Relaxed structures from a DFT study of these cases:
- the reaction In(OiPr)2* + F* + iPrOH(g) → In(OiPr)3* + HF(g) at a top In atom (originally bonded to 3 O and 3 F) on fluorinated bixbyite In2O3(111), with 3.4 F per nm²
- the reaction In(OiPr)3* → In vacancy + In(OiPr)3(g) at a top In atom (originally bonded to 3 O and 3 F) on fluorinated bixbyite In2O3(111), with 3.4 F per nm²
- the reaction In* + 3 F* → In vacancy + InF3(g) at a top In atom (originally bonded to 3 O and 3 F) on fluorinated bixbyite In2O3(111), with 3.4 F per nm²
- the reaction In* + 3 F* + 3 iPrOH(g) → In vacancy + In(OiPr)3(g) + 3 HF(g) at a top In atom (originally bonded to 3 O and 3 F) on fluorinated bixbyite In2O3(111), with 3.4 F per nm²
- a top In atom (originally bonded to 3 O and 3 F) carrying 2 OiPr (the surface has 2 F fewer) on fluorinated bixbyite In2O3(111), with 3.4 F per nm²
- a top In atom (originally bonded to 3 O and 3 F) carrying 3 OiPr (the surface has 3 F fewer) on fluorinated bixbyite In2O3(111), with 3.4 F per nm²

They can include metastable forms and reference structures, such as a clean host or a free molecule. Learned potentials proposed many of the starting structures, and made any amorphous part.

A slab (C9F9H21In48O69), relaxed in r2SCAN+rVV10 with the first 43 atoms held:
156
Lattice="14.3236 0 0 -7.1618 12.4046 0 0 0 27.5" pbc="T T F"
F 4.151 0.143 6.001
F 12.12 3.526 6
F 5.206 8.733 6
F -0.077 6.39 6.285
F 1.662 9.144 6.285
F -1.592 9.274 6.285
O 3.451 6.006 6.653
O -3.689 6.41 6.653
O 0.23 12.391 6.653
O 8.844 3.03 6.839
O 5.36 3.228 6.839
O 7.274 6.145 6.839
O 10.521 0.148 6.889
O 2.026 3.216 6.889
O 8.93 9.039 6.889
In -1.907 5.341 7.19
In 3.485 8.084 7.189
In -1.586 11.382 7.19
In 3.672 1.929 7.34
In 7.034 1.99 7.258
In 10.812 2.217 7.339
In 9.079 5.097 7.258
In 5.366 5.315 7.258
In 6.993 8.256 7.339
In -0.003 8.269 7.433
In 1.715 5.209 7.535
In -3.512 8.311 7.535
In 1.789 11.287 7.535
In 0.351 2.24 7.654
In -5.401 10.977 7.653
In 5.042 11.591 7.654
O 1.878 0.639 7.798
O 12.827 1.309 7.797
O 6.772 10.455 7.797
O -0.246 4.362 8.107
O 3.502 10.012 8.106
O -3.265 10.432 8.107
O 5.278 0.785 8.201
O 11.001 4.179 8.202
O 5.2 7.438 8.201
O -1.668 7.31 8.318
O 1.661 7.307 8.317
O -0.001 10.191 8.318
O 7.313 2.243 9.329
O 5.445 4.947 9.329
O 8.72 5.213 9.329
O 10.563 1.842 9.544
O 3.472 2.333 9.544
O 7.443 8.228 9.544
O 1.937 4.871 9.703
O -3.915 8.288 9.704
O 1.97 11.648 9.703
O 0.292 2.019 9.836
O -5.563 11.138 9.836
O 5.263 11.649 9.836
In 2.046 0.864 10.181
In 5.412 1.285 10.21
In 12.548 1.341 10.182
In 10.501 4.046 10.21
In 5.565 7.072 10.21
In 6.884 10.197 10.181
In -0.003 4.136 10.304
In -3.582 10.336 10.304
In 3.577 10.335 10.303
In 7.159 4.134 10.358
In 8.763 1.205 10.466
In 3.821 4.211 10.466
In 1.782 6.917 10.462
In 8.894 6.987 10.467
In -2.066 7.4 10.462
In 0.276 10.491 10.462
O -0.301 6.25 10.766
O 1.896 9.02 10.766
O -1.603 9.537 10.766
O -1.927 3.386 10.947
O 5.189 9.044 10.946
O -3.27 12.377 10.947
O 6.879 0.051 11.124
O 10.835 5.934 11.124
O 3.763 6.418 11.124
O 5.599 3.044 11.376
O 8.884 3.328 11.376
O 6.995 6.031 11.376
O 1.633 0.941 12.337
O 12.687 0.945 12.337
O 7.157 10.516 12.337
O 9.133 0.848 12.475
O 0.27 3.947 12.486
O 3.327 4.068 12.475
O 9.018 7.486 12.475
O -3.882 10.194 12.487
O 3.604 10.666 12.486
O 1.486 6.976 12.803
O -1.867 7.627 12.802
O 0.373 10.205 12.802
In -0.352 6.034 12.943
In 2.108 9.084 12.943
In -1.763 9.69 12.943
In -1.672 3.049 13.115
In 5.353 9.433 13.114
In -3.689 12.325 13.114
In 7.323 0.01 13.307
In 14.321 -0.001 13.333
In 3.506 6.054 13.307
In 10.649 6.338 13.307
In 10.851 0.18 13.446
In 1.889 2.914 13.446
In 8.738 9.309 13.446
In 8.962 2.958 13.452
In 5.239 3.161 13.452
In 7.276 6.283 13.452
O -2.014 5.059 13.744
O 3.784 8.133 13.744
O -1.778 11.616 13.744
O 7.056 2.115 13.882
O 8.959 5.054 13.882
O 5.462 5.233 13.882
O 3.681 1.833 14.017
O 10.891 2.273 14.017
O 6.905 8.297 14.017
O 0.1 1.987 14.494
O -5.496 11.321 14.495
O 5.387 11.499 14.495
F 2.183 4.824 14.639
F -4.079 8.099 14.639
F 1.888 11.885 14.639
H 3.654 0.105 15.896
C 0.025 2.141 15.945
H 12.401 3.114 15.896
H -0.535 4.219 15.91
H 5.421 9.184 15.897
H 3.771 9.835 15.908
H -3.246 10.755 15.909
C -5.325 11.309 15.945
C 5.29 11.357 15.945
H 11.807 1.02 16.157
H 2.137 1.667 16.157
H 7.532 9.716 16.159
H -0.375 1.202 16.34
C -0.919 3.272 16.298
H 1.753 3.391 16.279
H -5.106 9.187 16.279
C 4.782 9.975 16.298
H 6.303 11.48 16.341
C -3.873 11.561 16.298
H -5.938 12.125 16.341
H 3.344 12.23 16.279
C 11.551 0.027 16.528
C 1.405 2.384 16.528
C 8.52 9.992 16.529
H -1.004 3.363 17.384
H 4.744 9.856 17.383
H -3.751 11.589 17.383
H 11.638 0.039 17.617
H 1.372 2.303 17.617
H 8.468 10.061 17.618

A slab (C9F9H21In48O69), relaxed in r2SCAN+rVV10 with the first 43 atoms held:
156
Lattice="14.3236 0 0 -7.1618 12.4046 0 0 0 27.5" pbc="T T F"
F 4.151 0.143 6.001
F 12.12 3.526 6
F 5.206 8.733 6
F -0.077 6.39 6.285
F 1.662 9.144 6.285
F -1.592 9.274 6.285
O 3.451 6.006 6.653
O -3.689 6.41 6.653
O 0.23 12.391 6.653
O 8.844 3.03 6.839
O 5.36 3.228 6.839
O 7.274 6.145 6.839
O 10.521 0.148 6.889
O 2.026 3.216 6.889
O 8.93 9.039 6.889
In -1.907 5.341 7.19
In 3.485 8.084 7.189
In -1.586 11.382 7.19
In 3.672 1.929 7.34
In 7.034 1.99 7.258
In 10.812 2.217 7.339
In 9.079 5.097 7.258
In 5.366 5.315 7.258
In 6.993 8.256 7.339
In -0.003 8.269 7.433
In 1.715 5.209 7.535
In -3.512 8.311 7.535
In 1.789 11.287 7.535
In 0.351 2.24 7.654
In -5.401 10.977 7.653
In 5.042 11.591 7.654
O 1.878 0.639 7.798
O 12.827 1.309 7.797
O 6.772 10.455 7.797
O -0.246 4.362 8.107
O 3.502 10.012 8.106
O -3.265 10.432 8.107
O 5.278 0.785 8.201
O 11.001 4.179 8.202
O 5.2 7.438 8.201
O -1.668 7.31 8.318
O 1.661 7.307 8.317
O -0.001 10.191 8.318
O 7.308 2.248 9.326
O 5.442 4.951 9.33
O 8.721 5.217 9.327
O 10.566 1.84 9.544
O 3.471 2.334 9.547
O 7.442 8.234 9.546
O 1.94 4.872 9.704
O -3.913 8.287 9.703
O 1.968 11.648 9.699
O 0.293 2.019 9.837
O -5.564 11.139 9.84
O 5.262 11.648 9.837
In 2.045 0.865 10.188
In 5.407 1.287 10.211
In 12.551 1.338 10.183
In 10.503 4.044 10.21
In 5.566 7.079 10.212
In 6.885 10.203 10.191
In -0.001 4.134 10.305
In -3.581 10.335 10.304
In 3.574 10.329 10.298
In 7.158 4.139 10.355
In 8.757 1.206 10.453
In 3.822 4.214 10.469
In 1.783 6.916 10.461
In 8.894 6.99 10.465
In -2.062 7.399 10.463
In 0.275 10.492 10.461
O -0.296 6.245 10.769
O 1.889 9.017 10.763
O -1.603 9.538 10.764
O -3.272 12.377 10.949
O -1.925 3.379 10.951
O 5.197 9.05 10.958
O 6.873 0.05 11.119
O 10.84 5.931 11.122
O 3.764 6.43 11.13
O 5.598 3.048 11.375
O 8.881 3.333 11.368
O 6.994 6.033 11.375
O 1.635 0.945 12.345
O 12.7 0.931 12.345
O 7.158 10.533 12.364
O 9.121 0.854 12.457
O 0.273 3.944 12.491
O 3.327 4.081 12.477
O 9.018 7.488 12.471
O -3.88 10.19 12.485
O 3.577 10.663 12.463
O 1.493 6.977 12.808
O -1.856 7.623 12.792
O 0.37 10.206 12.802
In -0.345 6.032 12.947
In 2.104 9.085 12.942
In -1.762 9.687 12.941
In -1.67 3.046 13.118
In 5.35 9.451 13.126
In -3.688 12.327 13.119
In 7.32 0.014 13.305
In 3.51 6.067 13.315
In 10.654 6.328 13.301
In 0.008 0.001 13.364
In 10.848 0.184 13.399
In 8.952 2.96 13.441
In 5.239 3.174 13.45
In 7.281 6.291 13.449
In 1.891 2.921 13.45
In 8.748 9.308 13.452
O -1.779 11.614 13.745
O -2.005 5.055 13.752
O 3.784 8.155 13.774
O 7.049 2.12 13.877
O 8.959 5.053 13.875
O 5.464 5.246 13.882
O 3.682 1.846 14.013
O 10.88 2.272 13.989
O 6.913 8.303 14.02
O 0.073 1.97 14.488
O -5.445 11.329 14.51
O 5.287 11.446 14.513
F 2.188 4.822 14.643
F -4.046 8.066 14.615
F 1.881 11.923 14.631
H 3.742 10.529 15.507
C 4.657 11.069 15.785
H 3.504 0.433 15.876
C -0.049 2.056 15.941
H 12.213 2.739 15.898
H -3.09 11.166 15.927
H 10.861 0.619 16.022
H -0.899 4.034 15.961
H 5.856 9.275 16.001
C -5.237 11.329 15.961
H 8.027 9.434 16.143
H 2.089 1.815 16.203
H -0.325 1.053 16.286
C -1.145 3.03 16.317
H 1.519 3.489 16.315
H -4.538 9.316 16.304
C -3.855 11.852 16.301
H -5.998 11.995 16.384
C -5.408 9.933 16.532
C 1.278 2.451 16.557
C 5.542 10.144 16.583
C 4.256 12.283 16.6
H 6.426 10.68 16.932
H 12.291 0.365 17.037
H -1.248 3.076 17.404
H -3.742 11.921 17.385
H 3.603 11.963 17.415
H 4.997 9.786 17.46
H 1.231 2.36 17.644
H -5.514 9.984 17.619

A slab (C9F9H21In48O69), relaxed in r2SCAN+rVV10 with the first 43 atoms held:
156
Lattice="14.3236 0 0 -7.1618 12.4046 0 0 0 27.5" pbc="T T F"
F 4.151 0.143 6.001
F 12.12 3.526 6
F 5.206 8.733 6
F -0.077 6.39 6.285
F 1.662 9.144 6.285
F -1.592 9.274 6.285
O 3.451 6.006 6.653
O -3.689 6.41 6.653
O 0.23 12.391 6.653
O 8.844 3.03 6.839
O 5.36 3.228 6.839
O 7.274 6.145 6.839
O 10.521 0.148 6.889
O 2.026 3.216 6.889
O 8.93 9.039 6.889
In -1.907 5.341 7.19
In 3.485 8.084 7.189
In -1.586 11.382 7.19
In 3.672 1.929 7.34
In 7.034 1.99 7.258
In 10.812 2.217 7.339
In 9.079 5.097 7.258
In 5.366 5.315 7.258
In 6.993 8.256 7.339
In -0.003 8.269 7.433
In 1.715 5.209 7.535
In -3.512 8.311 7.535
In 1.789 11.287 7.535
In 0.351 2.24 7.654
In -5.401 10.977 7.653
In 5.042 11.591 7.654
O 1.878 0.639 7.798
O 12.827 1.309 7.797
O 6.772 10.455 7.797
O -0.246 4.362 8.107
O 3.502 10.012 8.106
O -3.265 10.432 8.107
O 5.278 0.785 8.201
O 11.001 4.179 8.202
O 5.2 7.438 8.201
O -1.668 7.31 8.318
O 1.661 7.307 8.317
O -0.001 10.191 8.318
O 7.308 2.248 9.327
O 5.441 4.948 9.33
O 8.717 5.215 9.328
O 10.566 1.84 9.542
O 3.469 2.332 9.547
O 7.44 8.235 9.544
O 1.936 4.871 9.704
O -3.917 8.286 9.699
O 1.977 11.647 9.701
O 0.292 2.02 9.837
O -5.564 11.14 9.841
O 5.27 11.646 9.84
In 2.041 0.867 10.185
In 5.408 1.284 10.209
In 12.549 1.339 10.184
In 10.499 4.045 10.208
In 5.563 7.077 10.212
In 6.893 10.201 10.204
In -0.003 4.137 10.305
In -3.586 10.329 10.306
In 3.585 10.334 10.305
In 7.155 4.137 10.36
In 8.761 1.206 10.454
In 3.82 4.211 10.469
In 1.781 6.916 10.462
In 8.888 6.99 10.463
In -2.071 7.397 10.461
In 0.283 10.489 10.456
O -0.304 6.252 10.767
O 1.904 9.018 10.761
O -1.599 9.534 10.754
O -1.927 3.385 10.943
O -3.278 12.374 10.944
O 5.206 9.051 10.967
O 6.881 0.05 11.108
O 10.831 5.933 11.12
O 3.761 6.421 11.124
O 5.595 3.042 11.378
O 8.881 3.327 11.368
O 6.989 6.032 11.378
O 1.622 0.948 12.349
O 12.693 0.942 12.341
O 7.184 10.531 12.385
O 9.133 0.85 12.462
O 0.27 3.951 12.487
O 3.324 4.069 12.478
O 9.007 7.499 12.463
O -3.872 10.174 12.492
O 3.603 10.665 12.483
O 1.483 6.976 12.803
O -1.881 7.631 12.812
O 0.377 10.204 12.788
In -0.361 6.04 12.941
In 2.112 9.083 12.937
In -1.749 9.695 12.92
In -1.675 3.048 13.107
In 5.361 9.442 13.137
In -3.696 12.326 13.102
In 7.326 0.019 13.291
In 3.508 6.056 13.308
In 10.629 6.322 13.3
In 0.002 0.012 13.373
In 10.849 0.181 13.433
In 8.955 2.957 13.444
In 1.884 2.922 13.457
In 5.233 3.16 13.456
In 7.274 6.294 13.455
In 8.754 9.304 13.488
O -2.023 5.056 13.73
O 3.787 8.133 13.741
O -1.77 11.635 13.706
O 7.052 2.116 13.876
O 8.944 5.046 13.867
O 5.461 5.236 13.882
O 3.67 1.831 14.028
O 10.884 2.272 14.007
O 6.913 8.305 14.046
O 0.067 2.007 14.504
O 5.367 11.492 14.491
F 2.186 4.821 14.645
O -5.365 11.335 14.555
F 1.871 11.88 14.62
F -4.196 7.959 14.687
H -2.842 10.636 15.342
H 12.282 3.106 15.837
H 2.811 0.101 15.903
C -0.071 2.182 15.949
H -0.682 4.246 15.872
H 5.483 9.173 15.907
H 3.794 9.728 15.859
C 5.237 11.331 15.94
C -4.761 11.489 15.883
H -3.959 9.487 16.128
C -3.615 10.52 16.103
H 11.693 0.973 16.156
H -0.47 1.241 16.339
H 2.036 1.758 16.263
C -1.051 3.294 16.259
H 1.614 3.475 16.32
C 4.784 9.928 16.278
H 6.233 11.478 16.349
H 3.26 12.147 16.262
C 4.299 12.374 16.517
C 1.276 2.469 16.583
H 8.031 10.374 16.901
C -5.771 11.331 16.995
H -6.495 12.142 17.006
H -3.144 10.755 17.06
H -1.164 3.394 17.341
H 4.716 9.813 17.363
H 4.379 12.382 17.607
H 1.199 2.415 17.671
H -5.259 11.34 17.958

A slab (C9F9H21In48O69), relaxed in r2SCAN+rVV10 with the first 43 atoms held:
156
Lattice="14.3236 0 0 -7.1618 12.4046 0 0 0 27.5" pbc="T T F"
F 4.151 0.143 6.001
F 12.12 3.526 6
F 5.206 8.733 6
F -0.077 6.39 6.285
F 1.662 9.144 6.285
F -1.592 9.274 6.285
O 3.451 6.006 6.653
O -3.689 6.41 6.653
O 0.23 12.391 6.653
O 8.844 3.03 6.839
O 5.36 3.228 6.839
O 7.274 6.145 6.839
O 10.521 0.148 6.889
O 2.026 3.216 6.889
O 8.93 9.039 6.889
In -1.907 5.341 7.19
In 3.485 8.084 7.189
In -1.586 11.382 7.19
In 3.672 1.929 7.34
In 7.034 1.99 7.258
In 10.812 2.217 7.339
In 9.079 5.097 7.258
In 5.366 5.315 7.258
In 6.993 8.256 7.339
In -0.003 8.269 7.433
In 1.715 5.209 7.535
In -3.512 8.311 7.535
In 1.789 11.287 7.535
In 0.351 2.24 7.654
In -5.401 10.977 7.653
In 5.042 11.591 7.654
O 1.878 0.639 7.798
O 12.827 1.309 7.797
O 6.772 10.455 7.797
O -0.246 4.362 8.107
O 3.502 10.012 8.106
O -3.265 10.432 8.107
O 5.278 0.785 8.201
O 11.001 4.179 8.202
O 5.2 7.438 8.201
O -1.668 7.31 8.318
O 1.661 7.307 8.317
O -0.001 10.191 8.318
O 7.315 2.239 9.329
O 5.451 4.944 9.327
O 8.725 5.209 9.33
O 10.57 1.838 9.547
O 3.468 2.327 9.544
O 7.447 8.222 9.539
O 1.939 4.872 9.694
O -3.916 8.293 9.708
O 1.966 11.649 9.7
O 0.293 2.017 9.84
O -5.56 11.143 9.835
O 5.264 11.651 9.84
In 2.04 0.865 10.189
In 5.41 1.281 10.212
In 12.552 1.337 10.195
In 10.51 4.039 10.215
In 5.568 7.067 10.207
In 6.886 10.19 10.168
In -0.006 4.143 10.299
In -3.585 10.341 10.312
In 3.572 10.337 10.303
In 7.164 4.131 10.359
In 8.763 1.204 10.465
In 3.822 4.21 10.453
In 1.784 6.916 10.459
In 8.898 6.982 10.466
In -2.067 7.408 10.461
In 0.275 10.493 10.463
O -0.301 6.264 10.753
O 1.886 9.021 10.765
O -1.607 9.549 10.776
O 5.186 9.043 10.934
O -1.921 3.371 10.967
O -3.283 12.387 10.966
O 6.871 0.045 11.13
O 10.845 5.929 11.122
O 3.764 6.417 11.114
O 5.603 3.041 11.37
O 8.888 3.323 11.376
O 6.999 6.031 11.376
O 7.187 10.479 12.309
O 1.604 0.94 12.372
O 12.711 0.927 12.37
O 9.133 0.834 12.466
O 0.298 3.993 12.451
O 3.332 4.06 12.455
O 9.025 7.475 12.475
O -3.882 10.201 12.505
O 3.589 10.662 12.478
O 1.491 6.974 12.805
O -1.868 7.63 12.796
O 0.38 10.21 12.826
In -0.355 6.046 12.929
In 2.112 9.074 12.939
In -1.76 9.693 12.954
In -1.641 3.043 13.143
In 5.365 9.414 13.095
In -3.689 12.329 13.135
In 7.325 0.012 13.315
In 3.52 6.041 13.298
In 10.656 6.323 13.307
In 7.156 12.347 13.325
In 1.878 2.923 13.425
In 5.24 3.161 13.444
In 10.849 0.169 13.45
In 8.967 2.946 13.451
In 7.287 6.278 13.455
In 8.748 9.292 13.454
O 3.799 8.115 13.718
O -1.998 5.058 13.757
O -1.78 11.616 13.767
O 7.054 2.113 13.876
O 8.968 5.043 13.88
O 5.476 5.228 13.871
O 3.671 1.846 14.007
O 10.892 2.258 14.007
O 6.916 8.292 14.033
O 5.408 11.37 14.431
O -5.527 11.329 14.506
O 0.011 2.242 14.556
F -4.068 8.075 14.633
F 2.286 4.807 14.655
F 1.913 11.967 14.678
H 0.288 4.103 15.389
H 4.249 9.226 15.69
C 0.039 3.101 15.757
H 12.175 3.234 15.804
H 3.208 0.591 15.931
C 5.37 11.082 15.86
H 3.252 10.679 15.951
C -5.403 11.375 15.964
H -3.25 11.371 15.993
H 6.297 10.551 16.09
H 2.121 2.636 16.182
H 7.909 9.451 16.176
C 4.196 10.188 16.203
H 13.314 0.621 16.292
H -4.655 9.383 16.332
H -6.219 12.01 16.327
C -4.076 11.995 16.349
H 11.556 0.518 16.402
C -1.294 3.216 16.483
C -5.538 9.984 16.556
C 5.329 12.389 16.607
C 1.151 2.66 16.685
H -1.298 4.161 17.03
H 0.944 1.67 17.098
H 12.878 2.417 17.205
H 4.199 9.992 17.278
H -3.996 12.066 17.436
H 1.236 3.365 17.514
H -5.637 10.05 17.642
H 5.401 12.231 17.686
